Simulation summary

| Formula | Space group | System | Method | γ<sub>surf</sub> [J m-2] |
|---|---|---|---|---|
| gamma-molybdenum monocarbide | No. 187 | (11-20) surface | r2SCAN meta-GGA | 3.57 |
| ZrMn2Fe6 | I41/amd | (102) surface | r2SCAN meta-GGA | 2.16 |